Simulation summary

r2SCAN gives Ca2Ag4Zn3In [P-4m2] a calcium 3d density of states at the Fermi energy per eV per calcium atom of 0.59, a silver 4d density of states at the Fermi energy per eV per silver atom of 0.042, a zinc 3d density of states at the Fermi energy per eV per zinc atom of 0.006, an indium 5s density of states at the Fermi energy per eV per indium atom of 0.069 and an indium 5p density of states at the Fermi energy per eV per indium atom of 0.67.
r²SCAN+rVV10 gives AgHg2GaSe4 [I-42m] a silver 4d density of states at the Fermi energy per eV per silver atom of 0.002, a mercury 5d density of states at the Fermi energy per eV per mercury atom of 0.00, a gallium 4s density of states at the Fermi energy per eV per gallium atom of 0.00, a gallium 4p density of states at the Fermi energy per eV per gallium atom of 0.00 and a selenium 4p density of states at the Fermi energy per eV per selenium atom of 0.003.
r2SCAN gives TiCrGaC [P-3m1] a titanium 3d density of states at the Fermi energy per eV per titanium atom of 0.50, a chromium 3d density of states at the Fermi energy per eV per chromium atom of 0.57, a gallium 4s density of states at the Fermi energy per eV per gallium atom of 0.031, a gallium 4p density of states at the Fermi energy per eV per gallium atom of 0.25 and a carbon 2p density of states at the Fermi energy per eV per carbon atom of 0.070.
r2SCAN predicts that SrMgGa2Al [I-4m2] has a strontium 4d density of states at the Fermi energy per eV per strontium atom of 0.27, a gallium 4s density of states at the Fermi energy per eV per gallium atom of 0.022, a gallium 4p density of states at the Fermi energy per eV per gallium atom of 0.32 and an aluminum 3p density of states at the Fermi energy per eV per aluminum atom of 0.13.
r2SCAN predicts that Zr4AuC2As [P-6m2] has a zirconium 4d density of states at the Fermi energy per eV per zirconium atom of 0.58, a gold 5d density of states at the Fermi energy per eV per gold atom of 0.086, a carbon 2p density of states at the Fermi energy per eV per carbon atom of 0.11, an arsenic 4s density of states at the Fermi energy per eV per arsenic atom of 0.002 and an arsenic 4p density of states at the Fermi energy per eV per arsenic atom of 0.23.
r2SCAN predicts that Ni6ZnB2 [Immm] has a nickel 3d density of states at the Fermi energy per eV per nickel atom of 0.54, a zinc 3d density of states at the Fermi energy per eV per zinc atom of 0.010 and a boron 2p density of states at the Fermi energy per eV per boron atom of 0.20.
r2SCAN predicts that NbAuIn2 [P4/mmm] has a niobium 4d density of states at the Fermi energy per eV per niobium atom of 0.70, a gold 5d density of states at the Fermi energy per eV per gold atom of 0.048, an indium 5s density of states at the Fermi energy per eV per indium atom of 0.016 and an indium 5p density of states at the Fermi energy per eV per indium atom of 0.087.
r2SCAN predicts that YIn2F4 [I4/mmm] has an yttrium 4d density of states at the Fermi energy per eV per yttrium atom of 0.002, an indium 5s density of states at the Fermi energy per eV per indium atom of 0.074, an indium 5p density of states at the Fermi energy per eV per indium atom of 0.30 and a fluorine 2p density of states at the Fermi energy per eV per fluorine atom of 0.005.
r²SCAN+rVV10 predicts that Rb2U2VSe6 [C2/m] has a uranium 6d density of states at the Fermi energy per eV per uranium atom of 0.070, a uranium 5f density of states at the Fermi energy per eV per uranium atom of 0.75, a vanadium 3d density of states at the Fermi energy per eV per vanadium atom of 0.14 and a selenium 4p density of states at the Fermi energy per eV per selenium atom of 0.042.
r2SCAN gives BaMg3 [Cmcm] a barium 5d density of states at the Fermi energy per eV per barium atom of 1.11.
r2SCAN predicts that HgPdRh2O6 [Cmmm] has a mercury 5d density of states at the Fermi energy per eV per mercury atom of 0.058, a palladium 4d density of states at the Fermi energy per eV per palladium atom of 0.41, a rhodium 4d density of states at the Fermi energy per eV per rhodium atom of 1.05 and an oxygen 2p density of states at the Fermi energy per eV per oxygen atom of 0.30.
r2SCAN gives NbPdGe [Pnma] a niobium 4d density of states at the Fermi energy per eV per niobium atom of 1.02, a palladium 4d density of states at the Fermi energy per eV per palladium atom of 0.37, a germanium 4s density of states at the Fermi energy per eV per germanium atom of 0.013 and a germanium 4p density of states at the Fermi energy per eV per germanium atom of 0.21.
r²SCAN+rVV10 predicts that Rb3U3VS8 [R-3m] has a uranium 6d density of states at the Fermi energy per eV per uranium atom of 0.18, a uranium 5f density of states at the Fermi energy per eV per uranium atom of 0.80, a vanadium 3d density of states at the Fermi energy per eV per vanadium atom of 0.16 and a sulfur 3p density of states at the Fermi energy per eV per sulfur atom of 0.045.
r2SCAN predicts that BaPdAu [P-6m2] has a barium 5d density of states at the Fermi energy per eV per barium atom of 0.32, a palladium 4d density of states at the Fermi energy per eV per palladium atom of 0.23 and a gold 5d density of states at the Fermi energy per eV per gold atom of 0.095.
r2SCAN gives PdSnAs [F-43m] a palladium 4d density of states at the Fermi energy per eV per palladium atom of 0.29, a tin 5s density of states at the Fermi energy per eV per tin atom of 0.18, a tin 5p density of states at the Fermi energy per eV per tin atom of 0.45, an arsenic 4s density of states at the Fermi energy per eV per arsenic atom of 0.12 and an arsenic 4p density of states at the Fermi energy per eV per arsenic atom of 0.64.
r2SCAN predicts that Ca2Au3Ge2 [C2/m] has a calcium 3d density of states at the Fermi energy per eV per calcium atom of 0.27, a gold 5d density of states at the Fermi energy per eV per gold atom of 0.088, a germanium 4s density of states at the Fermi energy per eV per germanium atom of 0.044 and a germanium 4p density of states at the Fermi energy per eV per germanium atom of 0.40.
r2SCAN gives Au2Al2Bi [I4/mmm] a gold 5d density of states at the Fermi energy per eV per gold atom of 0.080, an aluminum 3p density of states at the Fermi energy per eV per aluminum atom of 0.25, a bismuth 6s density of states at the Fermi energy per eV per bismuth atom of 0.022 and a bismuth 6p density of states at the Fermi energy per eV per bismuth atom of 0.40.
r2SCAN predicts that Y4Ir4Ga [C2/m] has an yttrium 4d density of states at the Fermi energy per eV per yttrium atom of 0.53, an iridium 5d density of states at the Fermi energy per eV per iridium atom of 0.35, a gallium 4s density of states at the Fermi energy per eV per gallium atom of 0.058 and a gallium 4p density of states at the Fermi energy per eV per gallium atom of 0.30.
r2SCAN predicts that YPdAl4Ge2 [R-3m] has an yttrium 4d density of states at the Fermi energy per eV per yttrium atom of 0.30, a palladium 4d density of states at the Fermi energy per eV per palladium atom of 0.068, an aluminum 3p density of states at the Fermi energy per eV per aluminum atom of 0.15, a germanium 4s density of states at the Fermi energy per eV per germanium atom of 0.008 and a germanium 4p density of states at the Fermi energy per eV per germanium atom of 0.14.
r2SCAN gives Cu6GeNbS8 [P6_3mc] a copper 3d density of states at the Fermi energy per eV per copper atom of 0.52, a germanium 4s density of states at the Fermi energy per eV per germanium atom of 0.004, a germanium 4p density of states at the Fermi energy per eV per germanium atom of 0.032, a niobium 4d density of states at the Fermi energy per eV per niobium atom of 0.15 and a sulfur 3p density of states at the Fermi energy per eV per sulfur atom of 0.41.
r2SCAN gives Ba3Au3Al [C2/m] a barium 5d density of states at the Fermi energy per eV per barium atom of 0.80, a gold 5d density of states at the Fermi energy per eV per gold atom of 0.056 and an aluminum 3p density of states at the Fermi energy per eV per aluminum atom of 0.67.
r²SCAN+U predicts that KV2(P2O7)2 [P-1] has a vanadium 3d density of states at the Fermi energy per eV per vanadium atom of 1.01, a phosphorus 3p density of states at the Fermi energy per eV per phosphorus atom of 0.010 and an oxygen 2p density of states at the Fermi energy per eV per oxygen atom of 0.038.
r2SCAN predicts that LaY5Mg6 [Cmmm] has a lanthanum 5d density of states at the Fermi energy per eV per lanthanum atom of 1.65, a lanthanum 4f density of states at the Fermi energy per eV per lanthanum atom of 0.15 and an yttrium 4d density of states at the Fermi energy per eV per yttrium atom of 1.63.
r2SCAN predicts that ZrRuPt2 [P4/mmm] has a zirconium 4d density of states at the Fermi energy per eV per zirconium atom of 0.23, a ruthenium 4d density of states at the Fermi energy per eV per ruthenium atom of 1.07 and a platinum 5d density of states at the Fermi energy per eV per platinum atom of 0.45.